{"formula": "lanthanum yttrium rhodium oxide (La2YRhO6)", "sg": "P21/c", "xc": "DFT-r2SCAN", "E_form [eV/atom]": -3.05}